Calculated properties

MnSn2S4 [Imma] by r2SCAN (remark: has imaginary modes; without LO-TO splitting) -> ω_max(Γ) 287 1/cm
Dy2SiO4Se [Pbcm] by r2SCAN (remark: without LO-TO splitting) -> ω_max(Γ) 978 1/cm
Eu2PdH4 [Pnma] by r2SCAN (remark: without LO-TO splitting) -> ω_max(Γ) 1471 1/cm
InAsS3 [Pnma] by r²SCAN+rVV10 (remark: without LO-TO splitting) -> ω_max(Γ) 364 1/cm